Simulation summary

pyrite-type RuS2 [Pa-3] (+0.75% biaxial strain in the (001) plane) was studied in PET-OMat-S (machine-learned potential), where its energy relative to the unstrained cell equals 2.235 meV/atom and its mean in-plane stress, positive in tension equals 3.148 GPa.